Calculated properties

With GGA-PBEsol, we obtain for GaInN2 (No. 123) (in the unit cell of ScInN2) a bulk modulus of 140 GPa.
Calculations on Li6SiWO8 (No. 6) with GGA-PBE yield a mean distance from the W site to its 4 nearest neighbours of 1.801 Å.
With optB88-vdW, we obtain for MgZn5O6 (No. 146) (under 6 GPa) a volume of 11.8 Å³/atom.
With DFT-LDA, we obtain for RhIrAl2 (No. 123) an energy of formation of -1.04 eV/atom.
Calculations on Hf2NbCN2 (No. 164) with SevenNet-0 (machine-learned potential) yield a shear modulus (Hill average) of 96.05 GPa, a Young's modulus (Hill average) of 260.7 GPa, an elastic constant C11 of 430.6 GPa, an elastic constant C12 of 232.8 GPa, an elastic constant C13 of 253.8 GPa and an elastic constant C33 of 390.7 GPa.
With GGA-PBEsol, we obtain for Li (Im-3m) (started as I-43d) a bulk modulus of 14 GPa. Experimentally, Li (Im-3m) has a bulk modulus of 11.6 GPa (bcc, 298 K).
Calculations on WGe3O8 (No. 5) with r2SCAN meta-GGA yield a calculated smallest direct gap of 1.524 eV.
With GGA-PBEsol, we obtain for AgCu2Al3 (Fmm2) (+0.8% biaxial strain in the (001) plane) a volume of 14.8 Å³/atom.
With MACE-MPA-0 (machine-learned potential), we obtain for LuAlZr2O7 (No. 74) (remark: without LO-TO splitting) a top optical phonon of 858 cm-1.
Calculations on SrCaAl2O6 (No. 123) with PBEsol+U yield a calculated band gap of 0.00 eV.
Calculations on Ge2S3Se (No. 156) with rev-vdW-DF2 yield a volume of 20.6 Å³/atom.
With GGA-PBE, we obtain for GeSi6C7 (No. 160) (ε_[11-20] = +1%, uniaxial) a lattice constant c of 53.52 Å, a density of 3.567 g/cm³, a mean distance to the nearest neighbour of 1.902 Å, a shortest distance from C to its first shell of neighbours of 1.884 Å, a longest distance from C to its first shell of neighbours of 2.004 Å and a mean transverse strain of -0.146 %.